DFT results

Crystal  Space group  Case  Functional  Remark  Result
m-hafnium oxide  -  Au_Hf, total spin moment of 0 μB in the +1 charge state and 1 μB in the 0 charge state, with a metastable structure in the 0 charge state  HISS  one charge is never the lowest (negative U); such values missed their lab check  relaxation energy in charge state +1, from the equilibrium geometry of charge state 0 1.41 eV; SHR in charge state +1, from the geometry of charge state 0 27; effective vibrational energy ħΩ of the charge +1 state along the +1/0 configuration coordinate 48 meV; relaxation energy in charge state 0, from the equilibrium geometry of charge state +1 1.47 eV; SHR in charge state 0, from the geometry of charge state +1 32; effective vibrational energy ħΩ of the charge 0 state along the +1/0 configuration coordinate 41 meV
Ru(CH2CHCHCH2)* dissociation to Ru(CH2CHCHCH)* + H* at the (10-11) surface of ruthenium  -  -  r2SCAN+rVV10//rev-vdW-DF2  this method puts whole depositions too far uphill  ΔEr (each adsorbed species calculated separately) -0.49 eV
β-Si3N4(0001) functionalized with NH2 at 6.0/nm² and NH at 6.0/nm²  -  band of the C-H stretch of CH3 bonded to N (the highest in wavenumber of 4 such; one mode per cell) at the reacting site after the step N-H* + Hf(NEtMe)4 → N-Hf(NEtMe)3* + HNEtMe, cell area 1.5 nm²  rev-vdW-DF2  such values missed their lab check in r2SCAN+rVV10; the product may have lower forms  band position (harmonic approximation) 3033 1/cm
gas-phase dissociative ionization e⁻ + GeCl4(PMe3) → GeCl3(PMe3) + Cl⁺ + 2 e⁻  -  -  PBE0-D3(BJ)//ωB97X-D3(BJ)  not checked against measurements  thermodynamic energy threshold E_thr at 0 K 16.13 eV
Co(CO)3(NO) adsorbate on CoSi2(111), Si-terminated  -  -  rev-vdW-DF2  -  longest Co-C bond length in the adsorbate 1.80 Å; r(C–O) within the adsorbate 1.15 Å; r(Co–N) within the adsorbate 1.65 Å; r(N–O) within the adsorbate 1.16 Å
Al2O3 (alumina)  R-3c, rhombohedral  corundum structure, uniaxial tension along [10-10], all other stress components relaxed  DFT (r2SCAN)  -  ΔV/V0 at 1% tensile strain 0.5 %; ΔV/V0 at 2.5% tensile strain 1.3 %; ΔV/V0 at 5% tensile strain 2.7 %; ΔV/V0 at 7.5% tensile strain 4.1 %; ΔV/V0 at 8.8% tensile strain 4.8 %; ΔV/V0 at 10% tensile strain 5.5 %
gas-phase ligand exchange Nb((CH3)3CN)(N(CH3)2)3 + AlCl3 → Nb((CH3)3CN)(N(CH3)2)2Cl + Al(N(CH3)2)Cl2  -  -  r2SCAN-D4//ωB97X-D3(BJ)  not checked against measurements  molar reaction enthalpy ΔrH at T = 298 K -49.4 kJ/mol
amorphous 4:2:3 indium-gallium-zinc oxide  -  In atom (neighbours O at 2.05, 2.07, 2.13 and 2.14 Å; H at 2.00 Å; nearest metal In at 3.30 Å; 2.0 Å from the defect) at interstitial H (charge -1; as H on metal; nearest metals In at 2.0 Å, In at 2.0 Å, In at 2.3 Å, Zn at 3.0 Å and Zn at 3.0 Å)  r2SCAN ΔSCF  not checked against measurements; a learned potential made the glass; usually not the lowest form at this charge; includes a lasting rearrangement of the glass; without the cell's charged background, about 0.2 eV higher per unit of positive charge  ΔBE(In 3d) relative to the In mean in the defect-free film -0.10 eV